First-principles data

## AlCdLa₃S₇ (space group P6₃, No. 173), T/K = 600
DFT-r2SCAN results
frequency below which heat is carried (50%): 34 cm-1
frequency below which heat is carried (90%): 83 cm-1

## M′-type TaSmO₄, T/K = 600
DFT-r2SCAN results
frequency below which heat is carried (50%): 66 cm-1
frequency below which heat is carried (90%): 356 cm-1

## Al₂Ca₅Si₂N₈ (space group Pbcn, No. 60), T/K = 300
DFT-r2SCAN results
frequency below which heat is carried (50%): 72 cm-1
frequency below which heat is carried (90%): 271 cm-1

## Y3In5O12 (space group Ia-3d), at 300 K
DFT-r2SCAN results
frequency below which heat is carried (50%): 42 cm-1
frequency below which heat is carried (90%): 135 cm-1

## MnAsS₄ (space group C2/m, No. 12), T/K = 600
r2SCAN+rVV10 results
frequency below which heat is carried (50%): 72 cm-1
frequency below which heat is carried (90%): 159 cm-1

## VTiLa₂O₆ (space group P2₁/c, No. 14), T/K = 300
r2SCAN+U results
frequency below which heat is carried (50%): 52 cm-1
frequency below which heat is carried (90%): 180 cm-1

## Al₂Ti₅C₃ MAX phase, T/K = 600
DFT-r2SCAN results
frequency below which heat is carried (50%): 175 cm-1
frequency below which heat is carried (90%): 269 cm-1

## beta-GaO₂H (space group Pmn2₁, No. 31), T/K = 300
DFT-r2SCAN results
frequency below which heat is carried (50%): 97 cm-1
frequency below which heat is carried (90%): 266 cm-1